Computed values

DFT-PBEsol gives a sheet of PdTe2 (-1% biaxial strain in its plane) an energy relative to the unstrained cell of 1.554 meV/atom and a mean in-plane stress, positive in tension of -0.378 N/m. vdW-DF predicts that the lithium calcium nitride LiCaN (space group Pnma, no. 62) ((001) biaxial strain, ε = -2%) has an energy relative to the unstrained cell of 5.258 meV/atom and a mean in-plane stress, positive in tension of -2.856 GPa. DFT-PBE predicts that wurtzite ClCu (uniaxial ε_[1-100] = +2%, ε_⊥ = 0) has an energy relative to the unstrained cell of 1.111 meV/atom and a uniaxial stress, positive in tension of 1.193 GPa. DFT-PBEsol predicts that a sheet of SnS2 (+0.75% biaxial strain in its plane) has an energy relative to the unstrained cell of 1.196 meV/atom and a mean in-plane stress, positive in tension of 0.644 N/m. PET-OMAD-S (machine-learned potential) gives Ge3Si2 (space group R3m) (-1.6% biaxial strain in the (0001) plane) an energy relative to the unstrained cell of 5.814 meV/atom and a mean in-plane stress, positive in tension of -2.772 GPa. EAM (force field) gives AgAl (space group R-3m) (+2.4% biaxial strain in the (0001) plane) (remark: doubtful: it relaxed to a cell whose proportions differ from the given one's by over 8%) an energy relative to the unstrained cell of 8.749 meV/atom and a mean in-plane stress, positive in tension of 3.169 GPa. PET-MAD-S 1.6 (machine-learned potential) gives the titanium aluminum carbide Ti3AlC2 (space group P63/mmc, no. 194) (+1% uniaxial deformation along [11-20]) an energy relative to the unstrained cell of 1.127 meV/atom and a uniaxial stress, positive in tension of 2.847 GPa. PET-MAD-S 1.6 (machine-learned potential) predicts that TaWMoN3 (space group P3m1) (+2% biaxial strain in the (0001) plane, other dimensions held) has an energy relative to the unstrained cell of 16.69 meV/atom and a mean in-plane stress, positive in tension of 12.45 GPa. MACE-MPA-0 (machine-learned potential) gives the gallium vanadium nitride Ga3V3N8 (space group P-6, no. 174) (+0.8% uniaxial deformation along [11-20]) an energy relative to the unstrained cell of 0.148 meV/atom and a uniaxial stress, positive in tension of 0.408 GPa. GFN1-xTB (tight binding) gives h-BN (-0.8% uniaxial deformation along [11-20]) an energy relative to the unstrained cell of 1.433 meV/atom and a uniaxial stress, positive in tension of -6.312 GPa. PET-OMat-S (machine-learned potential) gives Ti5Nb2NiSi8 (space group Pm) (+1% biaxial strain in the (001) plane) an energy relative to the unstrained cell of 2.241 meV/atom and a mean in-plane stress, positive in tension of 2.362 GPa. DFT-PBE gives CuAu-ordered GaAlAs2 (space group P-4m2) (-1% biaxial strain in the (001) plane) an energy relative to the unstrained cell of 1.666 meV/atom and a mean in-plane stress, positive in tension of -1.108 GPa.